Relaxed structures from a DFT study of Ge on B's site at the B core of the 30° Shockley partial in BAs (F-43m)

They can include metastable forms and reference structures, such as a clean host or a free molecule. Learned potentials proposed many of the starting structures, and made any amorphous part.

The defect in the dipole's cell (As288B287Ge, charge -1), relaxed in r2SCAN:
576
Lattice="18.0959 -16.6167 0.8433 17.1672 16.6167 -0.6945 0 0 13.5337" pbc="T T T"
As 10.555 7.94 -0.265
B 12.531 8.623 -0.165
B 24.257 8.649 -0.21
B 14.579 3.101 -0.056
As 14.528 5.173 -0.113
As 20.396 5.182 -0.092
B 16.482 5.865 -0.091
B 22.333 5.883 -0.136
As 16.466 7.936 -0.104
As 22.318 7.945 -0.146
B 18.42 8.627 -0.1
As 12.552 10.703 -0.14
As 18.429 10.698 -0.076
B 14.526 11.39 -0.082
B 20.38 11.389 -0.095
As 18.507 2.414 -0.02
B 20.44 3.114 -0.045
As 14.579 13.465 -0.011
As 20.41 13.461 -0.041
B 16.55 14.165 0.011
As 16.672 -0.353 0.086
B 12.803 0.327 0.084
B 18.596 0.342 0.066
B 22.643 -2.416 0.231
As 10.901 -0.382 0.154
B 10.94 -2.467 0.254
As 24.706 -5.866 0.383
B 9.058 -5.296 0.402
As 9.047 -3.27 0.396
As 26.681 -3.036 0.435
As 7.092 -5.923 0.499
B 26.68 -5.145 0.477
B 5.185 -2.465 0.608
As 5.236 -0.363 0.736
B 28.707 -2.383 0.772
B 3.342 0.348 0.819
As 34.777 -0.356 0.979
B 32.877 0.355 1.034
As 3.55 2.43 1.005
B 5.56 3.1 1.084
As 28.858 -0.3 1.152
As 5.598 5.18 1.158
B 29.117 3.189 1.299
As 29.142 5.239 1.326
B 7.584 5.846 1.321
B 9.567 8.652 1.392
As 9.648 2.352 1.499
As 27.18 2.535 1.498
As 11.566 5.162 1.496
As 23.314 5.206 1.546
B 25.24 5.939 1.458
As 13.52 7.936 1.543
As 25.237 7.981 1.457
B 11.609 3.083 1.565
B 23.347 3.138 1.593
As 17.47 5.176 1.61
B 13.53 5.86 1.56
B 19.415 5.869 1.6
As 19.397 7.937 1.588
B 15.484 8.626 1.584
B 21.342 8.629 1.558
As 15.499 10.701 1.61
As 21.346 10.691 1.577
B 17.461 11.393 1.627
B 21.509 0.352 1.743
As 15.578 2.41 1.661
As 21.424 2.425 1.651
B 17.519 3.106 1.659
As 17.505 13.466 1.688
B 19.46 14.165 1.678
B 17.755 -13.471 1.846
As 8.077 -0.57 1.812
As 13.771 -0.361 1.795
As 19.585 -0.35 1.769
As 25.389 -0.297 1.769
B 9.898 0.303 1.819
B 15.691 0.339 1.765
As 15.8 -14.17 1.856
As 17.802 -11.4 1.907
B 19.764 -10.712 1.925
B 15.868 -7.943 1.946
As 15.85 -5.876 1.935
B 17.796 -5.186 1.924
As 11.919 -3.141 1.944
As 17.747 -3.115 1.875
B 13.845 -2.434 1.881
B 19.69 -2.422 1.874
B 13.918 -10.694 1.959
As 13.922 -8.632 1.977
As 19.78 -8.639 1.951
B 21.745 -7.953 1.994
As 21.735 -5.876 1.976
B 11.952 -5.209 1.986
B 23.698 -5.178 2.039
As 23.66 -3.099 1.97
B 25.613 -2.363 2.029
As 25.696 -8.671 2.141
B 10.03 -7.982 2.073
As 10.025 -5.941 2.076
B 8.078 -2.578 2.091
As 27.678 -5.865 2.212
B 6.12 -5.241 2.217
B 27.161 0.577 2.167
As 6.133 -3.188 2.257
B 29.665 -5.201 2.377
B 6.315 0.306 2.421
As 29.708 -3.12 2.451
B 31.712 -2.443 2.526
As 2.384 -0.358 2.498
B 0.471 0.348 2.546
As 31.908 -0.357 2.696
B 30.031 0.348 2.772
As 6.56 2.371 2.772
As 30.085 2.453 2.927
B 28.168 5.932 3.039
B 8.585 3.018 3.096
B 26.203 3.299 3.144
As 8.581 5.127 3.058
As 26.204 5.305 3.136
As 10.556 7.943 3.119
B 10.556 5.846 3.152
B 22.336 5.885 3.248
As 22.32 7.947 3.238
B 12.53 8.631 3.218
B 24.263 8.645 3.175
As 12.547 10.716 3.239
As 12.627 2.397 3.304
As 24.321 2.465 3.282
B 14.576 3.101 3.328
B 20.441 3.114 3.338
As 14.527 5.172 3.271
As 20.398 5.183 3.292
B 16.482 5.865 3.293
As 16.467 7.936 3.28
B 18.421 8.629 3.284
As 18.433 10.7 3.306
B 14.523 11.396 3.303
B 20.385 11.393 3.287
As 20.422 13.465 3.339
B 24.352 0.372 3.398
As 18.508 2.415 3.365
As 14.571 13.471 3.372
B 16.545 14.167 3.397
As 18.709 -14.178 3.523
B 20.686 -13.48 3.55
As 10.866 -0.378 3.534
As 16.671 -0.352 3.473
As 22.468 -0.337 3.462
B 12.778 0.326 3.464
B 18.6 0.343 3.451
B 14.852 -13.462 3.573
As 14.884 -11.393 3.629
As 20.738 -11.408 3.616
B 16.834 -10.705 3.609
As 16.844 -8.635 3.633
B 18.799 -7.947 3.638
As 18.783 -5.876 3.625
B 14.868 -5.187 3.627
B 20.737 -5.187 3.647
As 14.822 -3.119 3.582
As 20.689 -3.115 3.59
B 10.934 -2.458 3.633
B 16.758 -2.423 3.555
B 22.635 -2.408 3.613
B 22.716 -10.731 3.681
As 11.004 -8.639 3.75
As 22.735 -8.647 3.702
B 12.946 -7.944 3.681
As 12.928 -5.882 3.673
B 24.709 -7.958 3.798
As 24.712 -5.861 3.764
B 9.052 -5.264 3.777
As 9.034 -3.223 3.772
As 26.701 -3.037 3.802
As 7.096 -5.919 3.883
B 26.688 -5.144 3.854
B 5.201 -2.459 3.989
B 27.228 0.571 3.997
B 28.735 -2.395 4.134
As 5.294 -0.365 4.117
B 3.379 0.342 4.186
As 34.759 -0.356 4.378
As 28.987 -0.32 4.406
B 32.839 0.351 4.424
As 3.561 2.424 4.384
B 5.571 3.09 4.463
As 5.604 5.174 4.537
B 29.135 3.198 4.643
As 27.213 2.523 4.714
As 29.147 5.243 4.695
B 7.587 5.846 4.702
B 9.567 8.655 4.776
As 9.646 2.349 4.884
As 11.565 5.161 4.88
As 23.314 5.208 4.933
B 13.529 5.86 4.942
B 25.243 5.936 4.853
As 13.52 7.936 4.923
As 25.236 7.983 4.855
B 21.342 8.632 4.941
As 25.518 -0.28 5.011
As 15.573 2.41 5.045
As 21.422 2.427 5.037
B 11.603 3.083 4.951
B 17.516 3.106 5.043
B 23.344 3.141 4.972
As 17.469 5.176 4.994
B 19.414 5.87 4.983
As 19.397 7.938 4.971
B 15.485 8.626 4.966
As 15.502 10.7 4.99
As 21.348 10.696 4.96
B 17.464 11.393 5.008
As 8.042 -0.539 5.112
B 15.676 0.339 5.149
B 21.497 0.353 5.132
As 17.512 13.466 5.067
B 19.47 14.165 5.057
As 15.793 -14.173 5.242
B 17.752 -13.474 5.233
As 13.747 -0.359 5.182
As 19.579 -0.349 5.162
B 9.865 0.299 5.201
As 17.801 -11.402 5.291
B 13.92 -10.69 5.336
B 19.764 -10.713 5.309
As 19.781 -8.638 5.333
B 15.868 -7.942 5.329
As 15.849 -5.875 5.319
B 17.796 -5.185 5.307
As 11.905 -3.132 5.33
As 17.746 -3.115 5.259
As 23.677 -3.084 5.344
B 13.834 -2.431 5.267
B 19.688 -2.421 5.257
As 13.922 -8.629 5.359
B 21.748 -7.95 5.376
As 21.74 -5.871 5.357
B 11.945 -5.2 5.371
B 23.706 -5.17 5.418
B 25.642 -2.346 5.385
As 25.697 -8.671 5.523
B 10.023 -7.964 5.461
As 10.012 -5.912 5.464
B 8.071 -2.525 5.477
As 27.676 -5.861 5.595
B 6.121 -5.231 5.599
As 6.141 -3.178 5.639
B 29.66 -5.196 5.764
As 29.7 -3.112 5.839
B 6.343 0.307 5.844
B 31.697 -2.438 5.915
As 2.415 -0.358 5.869
B 0.502 0.347 5.916
As 31.824 -0.345 6.097
B 29.883 0.383 6.17
As 6.558 2.371 6.16
As 30.042 2.466 6.307
As 8.579 5.127 6.44
B 28.175 5.916 6.414
B 8.578 3.022 6.477
B 26.254 3.147 6.49
As 26.235 5.224 6.5
B 10.554 5.846 6.535
As 10.556 7.942 6.501
As 24.338 2.45 6.648
B 22.333 5.887 6.629
As 22.32 7.952 6.621
B 12.531 8.627 6.597
B 24.257 8.665 6.555
As 12.552 10.707 6.616
B 24.473 0.386 6.713
As 12.62 2.394 6.69
As 18.505 2.415 6.748
B 14.571 3.099 6.713
B 20.439 3.116 6.72
As 14.525 5.172 6.655
As 20.396 5.185 6.675
B 16.48 5.865 6.677
As 16.466 7.937 6.663
B 18.421 8.629 6.668
As 18.433 10.701 6.691
B 14.526 11.393 6.681
B 20.385 11.394 6.672
As 14.58 13.468 6.745
As 20.424 13.466 6.725
As 22.533 -0.337 6.808
B 18.587 0.342 6.831
B 16.552 14.167 6.772
As 18.719 -14.179 6.902
B 20.692 -13.482 6.928
B 16.754 -2.424 6.937
As 10.816 -0.377 6.919
As 16.661 -0.352 6.854
B 12.748 0.324 6.862
B 14.833 -13.468 6.957
As 14.876 -11.396 7.01
As 20.741 -11.41 6.997
B 16.831 -10.708 6.992
As 16.843 -8.636 7.015
B 18.799 -7.947 7.02
As 18.785 -5.875 7.007
B 14.865 -5.188 7.009
B 20.741 -5.185 7.028
As 14.817 -3.119 6.964
As 20.695 -3.111 6.969
B 10.919 -2.448 7.022
B 22.647 -2.408 6.987
B 22.718 -10.732 7.06
As 11 -8.645 7.127
As 22.736 -8.647 7.082
B 12.943 -7.947 7.062
As 12.924 -5.882 7.054
As 24.711 -5.86 7.146
B 24.709 -7.958 7.18
B 9.038 -5.224 7.175
B 26.684 -5.139 7.239
As 9.007 -3.168 7.169
As 26.689 -3.027 7.186
As 7.091 -5.904 7.268
B 5.205 -2.46 7.377
B 28.711 -2.392 7.533
As 5.319 -0.373 7.507
B 3.397 0.338 7.572
As 34.783 -0.355 7.73
B 32.877 0.355 7.768
As 3.562 2.423 7.765
B 5.564 3.1 7.842
As 28.891 -0.312 7.874
As 5.601 5.179 7.92
B 29.122 3.189 8.049
As 29.143 5.241 8.084
B 7.585 5.846 8.085
As 27.18 2.557 8.212
B 25.244 5.935 8.2
As 25.237 7.982 8.213
B 9.567 8.653 8.159
As 9.624 2.343 8.264
B 11.591 3.076 8.334
B 23.355 3.134 8.347
As 11.559 5.157 8.265
As 23.318 5.204 8.307
B 13.525 5.858 8.326
As 13.517 7.936 8.307
B 21.342 8.63 8.326
As 21.346 10.693 8.346
As 15.573 2.409 8.428
As 21.429 2.425 8.412
B 17.516 3.105 8.427
As 17.469 5.175 8.378
B 19.414 5.869 8.367
As 19.397 7.937 8.355
B 15.482 8.627 8.351
As 15.498 10.703 8.375
B 17.461 11.395 8.392
B 19.465 14.166 8.442
As 19.588 -0.349 8.525
As 25.364 -0.309 8.467
B 15.677 0.338 8.532
B 21.515 0.352 8.486
As 17.507 13.469 8.452
As 15.799 -14.171 8.616
B 17.756 -13.472 8.609
As 17.748 -3.115 8.639
B 13.833 -2.431 8.65
B 19.691 -2.422 8.635
As 13.749 -0.359 8.562
B 9.791 0.293 8.585
B 27.169 0.562 8.649
As 17.803 -11.401 8.671
B 13.919 -10.694 8.721
B 19.766 -10.714 8.689
As 13.921 -8.631 8.741
As 19.781 -8.64 8.715
B 15.868 -7.943 8.711
As 15.849 -5.875 8.699
As 21.736 -5.876 8.74
B 17.796 -5.186 8.688
As 11.902 -3.13 8.709
As 23.66 -3.099 8.73
B 10.024 -7.965 8.835
B 21.746 -7.954 8.758
As 10.011 -5.913 8.84
B 11.944 -5.199 8.753
B 23.7 -5.179 8.802
B 25.614 -2.364 8.78
As 25.697 -8.671 8.906
B 8.053 -2.524 8.909
As 27.679 -5.863 8.975
B 6.118 -5.238 8.989
As 6.132 -3.185 9.032
B 29.67 -5.213 9.138
As 29.72 -3.14 9.206
B 6.267 0.323 9.223
B 31.719 -2.446 9.288
As 8.077 -0.535 9.304
As 2.402 -0.356 9.253
B 0.479 0.348 9.303
As 31.938 -0.356 9.437
B 30.064 0.351 9.505
As 6.536 2.38 9.542
As 30.081 2.458 9.69
As 8.575 5.125 9.826
B 28.173 5.933 9.797
B 8.569 3.018 9.861
B 26.201 3.31 9.888
As 26.202 5.318 9.885
B 10.551 5.844 9.92
As 10.554 7.942 9.886
B 24.264 8.637 9.939
As 24.321 2.464 10.048
As 14.524 5.171 10.038
B 22.339 5.88 10.012
As 16.465 7.936 10.046
As 22.321 7.943 10.004
B 12.529 8.628 9.985
As 12.548 10.711 10.007
B 24.341 0.363 10.138
As 12.621 2.391 10.071
As 18.511 2.414 10.129
B 14.571 3.099 10.095
B 20.446 3.111 10.102
As 20.4 5.18 10.057
B 16.48 5.864 10.059
B 18.42 8.628 10.051
As 18.43 10.699 10.073
B 14.523 11.395 10.07
B 20.382 11.391 10.055
As 14.572 13.472 10.14
As 20.416 13.464 10.11
As 16.677 -0.352 10.232
As 22.454 -0.341 10.212
B 12.771 0.321 10.247
B 18.608 0.342 10.211
B 16.545 14.167 10.162
As 18.711 -14.178 10.286
B 14.852 -13.462 10.339
B 20.688 -13.483 10.31
As 14.823 -3.119 10.343
B 16.76 -2.423 10.318
As 10.843 -0.378 10.307
As 14.885 -11.391 10.392
As 20.738 -11.41 10.38
B 16.836 -10.706 10.374
B 22.715 -10.73 10.444
As 16.845 -8.635 10.398
B 12.948 -7.943 10.444
B 18.799 -7.949 10.402
As 12.929 -5.881 10.434
As 18.782 -5.877 10.389
B 14.869 -5.187 10.391
B 20.737 -5.191 10.411
As 20.687 -3.118 10.354
B 10.922 -2.457 10.409
B 22.633 -2.415 10.375
As 11.005 -8.637 10.506
As 22.734 -8.647 10.466
As 24.71 -5.864 10.53
B 24.709 -7.96 10.563
B 9.049 -5.265 10.567
B 26.689 -5.145 10.621
As 9.021 -3.222 10.561
As 26.699 -3.033 10.573
As 7.094 -5.926 10.652
Ge 27.217 0.52 10.75
B 5.193 -2.461 10.761
B 28.772 -2.456 10.909
As 5.269 -0.365 10.887
B 3.366 0.344 10.97
As 34.761 -0.354 11.14
As 29.234 -0.435 11.205
B 32.84 0.352 11.191
As 3.553 2.428 11.153
B 5.556 3.107 11.226
As 5.597 5.183 11.306
B 29.162 3.228 11.422
As 29.165 5.269 11.463
B 7.583 5.846 11.469
B 9.565 8.653 11.544
As 27.205 2.713 11.55
As 11.56 5.155 11.647
B 25.245 5.926 11.622
As 25.239 7.974 11.621
As 9.628 2.342 11.651
B 11.597 3.073 11.717
B 23.347 3.136 11.744
As 23.315 5.204 11.701
B 13.526 5.856 11.709
B 19.415 5.867 11.748
As 13.518 7.934 11.691
As 19.396 7.935 11.737
B 15.483 8.624 11.733
B 21.341 8.625 11.708
As 21.342 10.688 11.728
As 15.578 2.409 11.809
As 21.424 2.424 11.805
B 17.519 3.105 11.808
As 17.47 5.175 11.759
As 15.499 10.699 11.758
B 17.461 11.391 11.775
As 17.505 13.465 11.836
B 19.459 14.164 11.826
As 13.772 -0.361 11.939
As 25.331 -0.379 11.869
As 19.585 -0.35 11.928
B 15.693 0.338 11.911
B 21.507 0.351 11.902
As 15.792 -14.172 12.009
B 17.752 -13.475 11.997
As 17.749 -3.115 12.024
B 13.843 -2.434 12.031
B 19.691 -2.422 12.023
B 9.833 0.292 12.002
As 17.8 -11.403 12.057
B 13.934 -10.678 12.103
B 19.763 -10.715 12.074
As 13.929 -8.622 12.124
As 19.778 -8.642 12.099
B 21.742 -7.958 12.143
B 15.873 -7.938 12.095
As 15.853 -5.873 12.083
As 21.731 -5.883 12.124
B 11.951 -5.209 12.136
B 17.798 -5.184 12.073
As 11.915 -3.14 12.09
As 23.649 -3.121 12.117
B 10.031 -7.985 12.223
As 10.025 -5.944 12.224
B 23.693 -5.194 12.187
B 25.611 -2.413 12.176
As 25.695 -8.671 12.291
B 8.058 -2.576 12.296
As 27.675 -5.863 12.366
B 6.115 -5.248 12.368
As 6.121 -3.196 12.414
B 29.664 -5.215 12.542
As 29.709 -3.14 12.631
As 8.058 -0.565 12.593
As 2.388 -0.358 12.639
B 6.241 0.324 12.601
B 31.703 -2.441 12.692
B 0.482 0.35 12.689
As 31.856 -0.345 12.898
As 6.535 2.385 12.926
B 29.923 0.386 13.001
As 30.047 2.472 13.09
B 8.574 3.021 13.246
As 8.575 5.128 13.209
B 28.179 5.915 13.189
B 26.235 3.174 13.331
As 26.228 5.244 13.296
B 10.553 5.844 13.302
As 24.33 2.452 13.432
As 12.631 2.396 13.453
As 22.516 -0.342 13.607
B 24.447 0.389 13.567
As 18.712 -14.177 13.672
B 14.838 -13.465 13.728
B 20.685 -13.478 13.697
As 14.825 -3.121 13.729
As 20.69 -3.114 13.74
B 16.76 -2.425 13.703
As 14.879 -11.393 13.78
As 20.737 -11.407 13.766
B 16.833 -10.707 13.76
B 22.714 -10.73 13.831
As 16.843 -8.635 13.783
B 12.948 -7.95 13.83
B 18.799 -7.948 13.787
As 12.931 -5.887 13.82
As 18.783 -5.876 13.775
B 14.87 -5.19 13.776
B 20.739 -5.188 13.797
As 11.006 -8.652 13.896
As 22.732 -8.648 13.852
B 24.707 -7.961 13.949
